Simulation summary

Within r2SCAN+SOC, the (110) surface of Ca2PdAu (Fm-3m) (12.5 Å film) is found to have a WF of 2.8 eV.

CoAg3Al3 (R3m) was studied in MACE-MPA-0 (machine-learned potential), where its G_VRH equals 29.75 GPa, its Hill Young's modulus EH equals 80.72 GPa, its elastic stiffness c11 equals 132.3 GPa, its elastic stiffness c12 equals 78.12 GPa, its elastic stiffness c13 equals 65.16 GPa and its elastic stiffness c33 equals 164.0 GPa.

SrMg4La (F-43m) was studied in WC, where its average DOS within approximately ±0.4 eV of the Fermi level equals 0.863 states/eV per atom.

Within HSE06 hybrid DFT, a Ca2Mg3Zn(10-10) slab (P63/mmc) (5.3 Å thick layer) is found to have an average DOS within approximately ±0.2 eV of the Fermi level of 0.707 states/eV per atom.

BaPbHgO2Br2 (Cm) was studied in HSE06 hybrid DFT, where its computed lowest direct bandgap equals 3.904 eV.

Within PBEsol+U, BiSbO4 (I41/a) is found to have a computed bandgap energy of 2.0 eV.

Within HSE06 hybrid DFT, a neutral interstitial carbon atom in YNi3AlB (P6/mmm) (calculated in a cell of 36 atoms) is found to have an average DOS within approximately ±0.4 eV of the Fermi level of 0.412 states/eV per atom.

Within r2SCAN meta-GGA, Sc2Si3 (Fdd2) is found to have an a-axis lattice constant of 9.028 Å, a lattice constant b of 13.72 Å and a unit-cell edge length c of 5.330 Å.

Within DFT (PBEsol), CuAgBiO3 (Pc) (remark: doubtful: the gap is so narrow that the bands may be crossed or inverted) is found to have a computed bandgap energy of 0.0 eV.

a WC-type ZrSe(11-20) slab (P-6m2) (5.3 Å thick layer) was studied in DFT-LDA, where its average DOS within approximately ±0.2 eV of the Fermi level equals 0.952 states/eV per atom.

Within BEEF-vdW, an arsenic-for-tellurium substitution (site 2 of 3) in Pb2SeTe (Pm) (substitution level 1/6) (remark: doubtful: it includes the strain energy of another functional's geometry) is found to have a ΔE_sub of 1.3 eV.

Within r2SCAN+SOC, TiPt2 (Immm) is found to have an average DOS within approximately ±0.2 eV of the Fermi level of 0.574 states/eV per atom and a mean Fermi velocity ⟨vF⟩ of 4.314 10⁵ m/s.